Computed values

tetragonal lanthanum oxide La₂O in P4/mmm by PBEsol → phonon resistivity ρph perpendicular to c at T = 300 K 33.13 μΩ-cm, phonon-limited resistivity along the c axis at 300 K 30.45 μΩ-cm, EPC constant λ 0.903, electronic mean free path ℓ at 300 K 3.124 nm
CoNiAl2 in P4/mmm, on the lattice of CoNiZn2 by PBEsol → calculated VBM–CBM gap 0.00 eV
orthorhombic ordered Ga₀.₅Al₀.₅As₀.₅Sb₀.₅ in Pmm2 by LDA → enthalpy of formation -0.24 eV/atom
tetragonal barium ruthenium nitride Ba₂RuN₂ in I4/mmm by PBEsol → enthalpy of formation -0.45 eV/atom